Relaxed structures from a DFT study of Ga on Si's site at the C core of the Lomer edge dislocation in SiC (F-43m)

They can include metastable forms and reference structures, such as a clean host or a free molecule. Learned potentials proposed many of the starting structures, and made any amorphous part.

The defect in the dipole's cell (C280GaSi279, net moment 1 μB), relaxed in r2SCAN:
560
Lattice="15.3561 -15.482 -1.5404 15.3562 15.482 1.5401 0 0 12.3218" pbc="T T T"
Si 15.327 -13.819 0
C 16.98 -12.724 -0.001
C 13.945 -12.648 0
Si 15.752 -9.394 -0.001
Si 18.83 -9.443 -0.001
Si 12.746 -9.313 -0.001
Si 9.732 -9.205 -0.001
C 20.434 -8.354 0
C 14.284 -8.258 -0.001
C 17.317 -8.303 -0.001
C 8.188 -8.193 -0.001
C 11.274 -8.204 -0.001
Si 6.649 -5.16 -0.001
Si 9.726 -5.161 -0.001
Si 12.736 -5.071 -0.001
Si 15.732 -4.988 -0.001
Si 18.82 -4.951 -0.001
Si 21.966 -4.884 -0.001
Si 25.122 -4.884 0
C 8.188 -4.176 -0.001
C 5.178 -4.058 -0.001
C 11.197 -4.058 -0.001
C 14.165 -3.905 -0.001
C 17.216 -3.86 -0.001
C 20.338 -3.794 -0.001
C 26.749 -3.797 -0.001
C 23.542 -3.698 -0.001
Si 7.037 -1.039 -0.001
Si 9.337 -1.039 0
Si 4.176 -0.678 -0.001
Si 12.197 -0.677 0
Si 1.123 -0.583 0
Si 15.248 -0.583 0
Si 18.349 -0.517 0
Si 28.725 -0.513 0.001
Si 21.527 -0.376 0
Si 25.523 -0.386 -0.005
C 15.066 -14.906 1.539
Si 14.08 -11.558 1.539
Si 17.127 -11.631 1.539
C 18.763 -10.56 1.54
C 15.671 -10.485 1.541
Si 8.188 -7.182 1.54
Si 11.274 -7.185 1.54
Si 14.29 -7.193 1.541
Si 17.326 -7.193 1.54
Si 20.436 -7.206 1.54
Si 23.544 -7.211 1.54
C 6.641 -6.175 1.54
C 9.735 -6.175 1.54
C 12.78 -6.116 1.54
C 15.791 -6.08 1.54
C 18.868 -6.076 1.54
C 21.989 -6.038 1.54
Si 8.187 -3.174 1.54
Si 5.25 -3.016 1.54
Si 11.124 -3.016 1.54
Si 14.04 -2.821 1.54
Si 17.094 -2.76 1.54
Si 20.251 -2.673 1.54
Si 26.832 -2.673 1.54
Si 23.541 -2.545 1.54
C 6.771 -2.048 1.54
C 9.604 -2.048 1.54
C 3.928 -1.758 1.54
C 12.445 -1.758 1.54
C 15.464 -1.67 1.54
C 18.556 -1.613 1.54
C 28.524 -1.612 1.54
C 21.762 -1.487 1.54
C 25.309 -1.494 1.54
Si 6.236 1.434 1.54
Si 10.141 1.435 1.54
Si 3.053 1.597 1.54
Si 13.327 1.597 1.54
Si 16.416 1.662 1.54
Si 19.437 1.756 1.54
Si 27.662 1.779 1.54
Si 22.277 2.11 1.54
Ga 24.908 2.066 1.54
C 8.19 2.408 1.54
C 4.784 2.655 1.54
C 11.596 2.655 1.54
C 14.762 2.756 1.54
C 17.814 2.828 1.54
C 20.699 3.04 1.539
C 26.492 3.125 1.539
C 23.511 3.362 1.539
Si 6.623 5.943 1.54
Si 9.754 5.943 1.54
Si 12.904 6.038 1.54
Si 15.985 6.084 1.54
Si 18.994 6.165 1.54
Si 22.002 6.277 1.54
C 8.189 7.108 1.54
C 11.3 7.127 1.54
C 14.418 7.176 1.54
C 17.454 7.218 1.54
C 20.46 7.278 1.54
Si 18.996 10.412 1.54
Si 12.912 10.53 1.54
Si 15.999 10.493 1.54
C 14.515 11.621 1.54
C 17.566 11.576 1.54
C 12.695 -10.354 1.55
Si 15.311 -13.82 3.079
C 13.913 -12.651 3.078
C 16.967 -12.725 3.079
Si 15.75 -9.394 3.081
Si 18.829 -9.443 3.08
Si 12.745 -9.309 3.084
Si 9.731 -9.202 3.079
C 20.433 -8.354 3.08
C 14.283 -8.257 3.084
C 17.316 -8.303 3.081
C 8.188 -8.191 3.082
C 11.273 -8.202 3.082
Si 6.649 -5.16 3.08
Si 9.726 -5.16 3.08
Si 12.735 -5.07 3.08
Si 15.732 -4.988 3.081
Si 18.82 -4.951 3.081
Si 21.965 -4.884 3.081
Si 25.122 -4.884 3.08
C 8.187 -4.175 3.08
C 5.178 -4.058 3.08
C 11.197 -4.057 3.08
C 14.165 -3.905 3.08
C 17.216 -3.86 3.081
C 20.338 -3.794 3.081
C 26.749 -3.797 3.08
C 23.542 -3.698 3.081
Si 7.037 -1.039 3.08
Si 9.337 -1.039 3.08
Si 4.176 -0.677 3.08
Si 12.197 -0.677 3.08
Si 1.123 -0.583 3.08
Si 15.248 -0.583 3.08
Si 18.349 -0.517 3.08
Si 28.725 -0.513 3.079
Si 21.527 -0.375 3.08
Si 25.522 -0.386 3.085
C 5.896 0.377 3.08
C 10.478 0.377 3.08
C 2.798 0.515 3.08
C 13.576 0.515 3.08
C 16.662 0.576 3.08
C 19.756 0.669 3.08
C 27.316 0.675 3.078
C 22.729 1.034 3.096
Si 8.189 3.575 3.08
Si 4.909 3.76 3.08
Si 11.469 3.76 3.08
Si 14.609 3.849 3.08
Si 17.658 3.918 3.079
Si 20.611 4.105 3.077
Si 26.498 4.121 3.075
Si 23.545 4.297 3.068
C 6.598 4.782 3.08
C 9.78 4.781 3.08
C 12.972 4.92 3.08
C 16.067 4.992 3.08
C 19.053 5.108 3.079
C 22.01 5.28 3.086
C 25.079 5.277 3.083
Si 11.297 8.275 3.08
Si 14.407 8.287 3.08
Si 17.444 8.287 3.08
Si 20.458 8.298 3.08
C 9.743 9.443 3.08
C 12.865 9.404 3.08
C 15.943 9.4 3.08
C 18.952 9.366 3.08
Si 14.633 12.724 3.08
Si 17.689 12.661 3.08
C 16.265 13.812 3.08
C 24.284 0.972 3.167
C 15.063 -14.906 4.62
Si 14.072 -11.564 4.619
Si 17.121 -11.632 4.62
C 18.759 -10.561 4.62
C 15.663 -10.489 4.62
C 12.677 -10.372 4.62
Si 8.188 -7.179 4.62
Si 11.273 -7.183 4.621
Si 14.29 -7.192 4.622
Si 17.326 -7.193 4.621
Si 20.435 -7.206 4.621
Si 23.544 -7.211 4.62
C 6.64 -6.173 4.621
C 9.735 -6.173 4.621
C 12.779 -6.115 4.621
C 15.79 -6.079 4.622
C 18.868 -6.076 4.621
C 21.989 -6.039 4.621
Si 8.187 -3.173 4.62
Si 5.25 -3.015 4.62
Si 11.124 -3.015 4.62
Si 14.041 -2.821 4.62
Si 17.096 -2.759 4.621
Si 20.254 -2.672 4.621
Si 26.836 -2.677 4.624
Si 23.546 -2.546 4.622
C 6.771 -2.047 4.62
C 9.604 -2.047 4.62
C 3.928 -1.758 4.62
C 12.446 -1.757 4.62
C 15.465 -1.67 4.62
C 18.559 -1.612 4.62
C 28.526 -1.613 4.62
C 21.768 -1.486 4.622
C 25.322 -1.503 4.629
Si 6.233 1.434 4.62
Si 10.141 1.435 4.62
Si 3.046 1.597 4.62
Si 13.328 1.597 4.62
Si 16.417 1.661 4.62
Si 19.436 1.757 4.619
Si 27.645 1.758 4.616
Si 22.249 2.1 4.619
Si 24.828 2.096 4.613
C 8.189 2.408 4.62
C 4.779 2.655 4.62
C 11.596 2.654 4.62
C 14.763 2.756 4.62
C 17.815 2.829 4.62
C 20.697 3.05 4.619
C 26.384 3.05 4.614
C 23.54 3.328 4.616
Si 6.623 5.943 4.62
Si 9.754 5.943 4.62
Si 12.904 6.038 4.62
Si 15.984 6.084 4.62
Si 18.994 6.165 4.62
Si 22 6.282 4.621
C 8.188 7.108 4.62
C 11.3 7.127 4.621
C 14.418 7.176 4.62
C 17.454 7.218 4.62
C 20.458 7.28 4.622
Si 18.996 10.412 4.62
Si 12.912 10.53 4.62
Si 15.999 10.493 4.62
C 14.515 11.621 4.62
C 17.566 11.576 4.62
Si 15.311 -13.82 6.16
C 13.913 -12.652 6.16
C 16.966 -12.725 6.16
Si 15.747 -9.397 6.16
Si 18.827 -9.444 6.16
Si 12.737 -9.318 6.16
Si 9.729 -9.204 6.16
C 20.432 -8.355 6.16
C 14.277 -8.263 6.16
C 17.314 -8.305 6.16
C 8.187 -8.192 6.16
C 11.271 -8.205 6.16
Si 6.649 -5.159 6.16
Si 9.726 -5.158 6.16
Si 12.736 -5.069 6.16
Si 15.733 -4.986 6.161
Si 18.821 -4.95 6.161
Si 21.966 -4.884 6.161
Si 25.123 -4.885 6.161
C 8.187 -4.174 6.16
C 5.177 -4.057 6.16
C 11.197 -4.056 6.16
C 14.166 -3.904 6.161
C 17.217 -3.859 6.161
C 20.34 -3.794 6.161
C 26.751 -3.799 6.163
C 23.544 -3.699 6.162
Si 7.037 -1.038 6.16
Si 9.337 -1.039 6.161
Si 4.175 -0.677 6.16
Si 12.198 -0.677 6.16
Si 1.122 -0.582 6.16
Si 15.251 -0.583 6.16
Si 18.356 -0.516 6.16
Si 28.729 -0.516 6.16
Si 21.548 -0.37 6.159
Si 25.539 -0.373 6.159
C 5.895 0.377 6.16
C 10.479 0.377 6.161
C 2.796 0.515 6.16
C 13.578 0.515 6.16
C 16.666 0.576 6.16
C 19.764 0.672 6.16
C 27.321 0.672 6.16
C 22.739 1.058 6.161
C 24.346 1.056 6.167
Si 8.188 3.575 6.161
Si 4.906 3.76 6.16
Si 11.469 3.76 6.161
Si 14.609 3.849 6.16
Si 17.658 3.918 6.16
Si 20.608 4.105 6.16
Si 26.478 4.104 6.156
Si 23.544 4.295 6.157
C 6.596 4.781 6.16
C 9.779 4.781 6.161
C 12.972 4.92 6.161
C 16.068 4.991 6.16
C 19.053 5.109 6.16
C 22.012 5.273 6.161
C 25.074 5.273 6.16
Si 11.297 8.275 6.161
Si 14.407 8.287 6.161
Si 17.444 8.287 6.16
Si 20.457 8.3 6.161
C 9.743 9.443 6.161
C 12.865 9.404 6.161
C 15.943 9.4 6.16
C 18.952 9.366 6.161
Si 14.634 12.724 6.16
Si 17.689 12.661 6.16
C 16.265 13.812 6.161
C 15.063 -14.906 7.701
Si 14.072 -11.564 7.702
Si 17.121 -11.632 7.701
C 18.759 -10.561 7.701
C 15.663 -10.489 7.701
C 12.677 -10.372 7.701
Si 8.188 -7.179 7.7
Si 11.274 -7.183 7.7
Si 14.29 -7.192 7.699
Si 17.326 -7.193 7.7
Si 20.435 -7.207 7.701
Si 23.544 -7.212 7.701
C 6.64 -6.174 7.7
C 9.735 -6.173 7.7
C 12.779 -6.115 7.7
C 15.79 -6.079 7.699
C 18.868 -6.076 7.7
C 21.989 -6.04 7.701
Si 8.187 -3.173 7.701
Si 5.25 -3.015 7.701
Si 11.125 -3.015 7.701
Si 14.041 -2.82 7.701
Si 17.097 -2.758 7.701
Si 20.256 -2.669 7.701
Si 26.834 -2.672 7.701
Si 23.545 -2.543 7.701
C 6.771 -2.047 7.701
C 9.604 -2.047 7.701
C 3.928 -1.758 7.701
C 12.446 -1.757 7.701
C 15.466 -1.67 7.701
C 18.561 -1.611 7.701
C 28.526 -1.613 7.701
C 21.772 -1.482 7.701
C 25.316 -1.485 7.701
Si 6.232 1.434 7.701
Si 10.142 1.435 7.701
Si 3.045 1.597 7.701
Si 13.329 1.597 7.701
Si 16.418 1.661 7.701
Si 19.439 1.757 7.701
Si 27.647 1.757 7.701
Si 22.255 2.096 7.701
Si 24.834 2.098 7.701
C 8.188 2.408 7.701
C 4.778 2.655 7.701
C 11.597 2.654 7.701
C 14.764 2.756 7.701
C 17.817 2.829 7.701
C 20.7 3.049 7.701
C 26.387 3.051 7.701
C 23.543 3.328 7.7
Si 6.622 5.943 7.701
Si 9.754 5.943 7.701
Si 12.904 6.037 7.701
Si 15.985 6.084 7.701
Si 18.993 6.165 7.701
Si 22.002 6.279 7.7
C 8.188 7.108 7.701
C 11.3 7.126 7.701
C 14.419 7.175 7.701
C 17.454 7.218 7.701
C 20.46 7.277 7.701
Si 18.995 10.413 7.701
Si 12.913 10.528 7.702
Si 15.999 10.493 7.701
C 14.516 11.621 7.701
C 17.565 11.577 7.701
Si 15.311 -13.82 9.242
C 13.913 -12.651 9.242
C 16.967 -12.725 9.241
Si 15.75 -9.395 9.24
Si 18.829 -9.443 9.241
Si 12.746 -9.309 9.237
Si 9.731 -9.202 9.242
C 20.433 -8.355 9.241
C 14.283 -8.257 9.236
C 17.316 -8.303 9.24
C 8.188 -8.191 9.239
C 11.273 -8.202 9.238
Si 6.649 -5.16 9.241
Si 9.726 -5.16 9.241
Si 12.736 -5.07 9.241
Si 15.733 -4.988 9.24
Si 18.821 -4.951 9.24
Si 21.966 -4.884 9.24
Si 25.123 -4.885 9.24
C 8.188 -4.175 9.241
C 5.178 -4.058 9.241
C 11.197 -4.057 9.241
C 14.165 -3.905 9.241
C 17.216 -3.86 9.24
C 20.339 -3.794 9.24
C 26.751 -3.799 9.238
C 23.544 -3.699 9.24
Si 7.037 -1.038 9.241
Si 9.337 -1.039 9.241
Si 4.175 -0.677 9.241
Si 12.198 -0.677 9.241
Si 1.122 -0.582 9.241
Si 15.251 -0.583 9.241
Si 18.356 -0.516 9.241
Si 28.73 -0.516 9.242
Si 21.548 -0.37 9.243
Si 25.539 -0.373 9.243
C 5.895 0.377 9.241
C 10.479 0.377 9.241
C 2.796 0.515 9.241
C 13.578 0.515 9.241
C 16.666 0.576 9.241
C 19.764 0.672 9.242
C 27.321 0.672 9.242
C 22.739 1.058 9.24
C 24.345 1.055 9.235
Si 8.188 3.575 9.241
Si 4.906 3.76 9.241
Si 11.469 3.76 9.241
Si 14.609 3.849 9.241
Si 17.658 3.918 9.241
Si 20.608 4.105 9.241
Si 26.478 4.104 9.245
Si 23.544 4.295 9.244
C 6.596 4.781 9.241
C 9.78 4.781 9.241
C 12.972 4.92 9.241
C 16.068 4.992 9.241
C 19.053 5.109 9.241
C 22.012 5.273 9.24
C 25.074 5.273 9.241
Si 11.298 8.274 9.241
Si 14.408 8.286 9.241
Si 17.444 8.287 9.241
Si 20.457 8.299 9.24
C 9.744 9.441 9.241
C 12.866 9.402 9.241
C 15.943 9.399 9.241
C 18.952 9.366 9.24
Si 14.634 12.723 9.241
Si 17.689 12.661 9.241
C 16.265 13.812 9.241
C 15.066 -14.906 10.782
Si 14.08 -11.558 10.782
Si 17.127 -11.631 10.781
C 18.763 -10.56 10.781
C 15.671 -10.485 10.78
C 12.695 -10.354 10.77
Si 8.188 -7.182 10.781
Si 11.274 -7.185 10.781
Si 14.29 -7.193 10.78
Si 17.327 -7.193 10.781
Si 20.436 -7.206 10.781
Si 23.544 -7.211 10.781
C 6.641 -6.175 10.781
C 9.735 -6.175 10.781
C 12.78 -6.116 10.78
C 15.791 -6.08 10.78
C 18.868 -6.076 10.78
C 21.989 -6.039 10.781
Si 8.188 -3.173 10.781
Si 5.25 -3.016 10.781
Si 11.125 -3.016 10.781
Si 14.041 -2.821 10.781
Si 17.096 -2.759 10.781
Si 20.254 -2.672 10.78
Si 26.836 -2.677 10.778
Si 23.546 -2.546 10.78
C 6.771 -2.048 10.781
C 9.604 -2.048 10.781
C 3.929 -1.758 10.781
C 12.446 -1.758 10.781
C 15.465 -1.67 10.781
C 18.559 -1.613 10.781
C 28.527 -1.613 10.781
C 21.768 -1.487 10.78
C 25.322 -1.502 10.773
Si 6.233 1.434 10.781
Si 10.141 1.435 10.781
Si 3.046 1.597 10.782
Si 13.328 1.597 10.781
Si 16.417 1.661 10.781
Si 19.436 1.757 10.782
Si 27.644 1.758 10.785
Si 22.249 2.1 10.782
Si 24.828 2.097 10.788
C 8.189 2.408 10.781
C 4.779 2.655 10.781
C 11.596 2.655 10.781
C 14.763 2.756 10.781
C 17.815 2.829 10.781
C 20.696 3.05 10.782
C 26.384 3.051 10.787
C 23.54 3.328 10.785
Si 6.623 5.943 10.781
Si 9.754 5.943 10.781
Si 12.905 6.037 10.781
Si 15.985 6.084 10.782
Si 18.994 6.165 10.782
Si 22 6.282 10.78
C 8.188 7.108 10.781
C 11.3 7.126 10.781
C 14.419 7.175 10.782
C 17.454 7.218 10.781
C 20.458 7.28 10.779
Si 18.996 10.412 10.781
Si 12.913 10.528 10.78
Si 16 10.493 10.781
C 14.516 11.621 10.781
C 17.566 11.576 10.781
C 24.283 0.972 12.232
C 5.896 0.376 12.321
C 10.478 0.377 12.322
C 2.798 0.515 12.322
C 13.576 0.515 12.321
C 16.662 0.575 12.321
C 19.756 0.669 12.322
C 27.316 0.675 12.323
C 22.73 1.033 12.304
Si 8.189 3.575 12.322
Si 4.909 3.76 12.321
Si 11.469 3.76 12.322
Si 14.609 3.849 12.322
Si 17.658 3.918 12.322
Si 20.611 4.105 12.324
Si 26.499 4.121 12.326
Si 23.545 4.297 12.332
C 6.598 4.781 12.321
C 9.78 4.781 12.322
C 12.972 4.92 12.322
C 16.068 4.992 12.322
C 19.053 5.109 12.322
C 22.01 5.28 12.314
C 25.079 5.277 12.318
Si 11.298 8.275 12.322
Si 14.407 8.287 12.322
Si 17.444 8.287 12.321
Si 20.458 8.298 12.321
C 9.744 9.443 12.321
C 12.865 9.404 12.322
C 15.943 9.4 12.321
C 18.952 9.366 12.321
Si 14.634 12.724 12.322
Si 17.689 12.661 12.321
C 16.266 13.811 12.321
